Calculated properties

| Formula | Symmetry | Functional | ΔH<sub>f</sub> [eV per atom] |
|---|---|---|---|
| SnCd<sub>3</sub>Se<sub>2</sub>Te<sub>2</sub> | C2/m | DFT-r2SCAN | -0.47 |